| formula | system | functional | remark | result |
|---|---|---|---|---|
| fluorinated m-HfO2(-111) at a coverage of 18.3 F atoms nm⁻² | F atom (bonded to Mo; F-Mo 1.82 Å; one of 4 alike) of intact adsorbed MoF6, 0.76 nm⁻² coverage | PBEsol ΔSCF on r²SCAN+rVV10 geometries | not checked against measurements; the surface is metastable, as it has a lower form; a bond of the surface opens; less sure, as electrons probably drifted into a level that the hole pulls down | F 1s binding energy shift relative to F bonded to Mo in gas-phase MoF6 -0.14 eV |
| bare bixbyite In2O3(111) | F atom (in FXe; bonded to Xe) of reacted XeF2 (split into FXe (on O) and F (on In)), coverage 0.56 per nm² | PBEsol ΔSCF on r²SCAN+rVV10 geometries | not checked against measurements; other products may be lower; less sure, as electrons probably drifted into a level that the hole pulls down; a charge-transfer final state, so the main line may lie higher | F 1s binding energy shift relative to F bonded to Xe in gas-phase XeF2 -2.64 eV |
| fluorinated wurtzite ZnO(10-10) slab, 11.9 F per nm² | F atom (in F6W; bonded to W, and to Zn of the surface; one of 3 alike) of reacted WF6 (split into F5W (on O and Zn) and F (on Zn)), 0.75 nm⁻² coverage | PBEsol ΔSCF on r²SCAN+rVV10 geometries | not checked against measurements; the surface is metastable, as it has a lower form; other products may be lower | F 1s binding energy shift relative to F bonded to W in gas-phase WF6 -1.50 eV |
| α-cristobalite SiO2 (101) with silanol number α_OH = 4.9 nm⁻² (single silanols) | F atom (in C5HCuF6O2; bonded to C; one of 6 alike) of the adsorbed product of the step O-H* + Cu(hfac)2 → O-Cu(hfac)* + Hhfac, 0.61 nm⁻² coverage | PBEsol ΔSCF on r²SCAN+rVV10 geometries | not checked against measurements; the product may have lower forms | F 1s binding energy shift relative to F bonded to H in gas-phase HF -0.21 eV |
| pristine p(2×2)-reconstructed Si(100) with buckled dimers | F atom (bonded to C; one of 6 alike) of intact adsorbed hexafluorobutadiene, 0.85 nm⁻² coverage | HSE06 ΔSCF on r²SCAN+rVV10 geometries | not checked against measurements | F 1s core-electron binding-energy shift relative to molecular C4F6 in the gas phase, F bound to C, mean over 6 atoms -3.42 eV |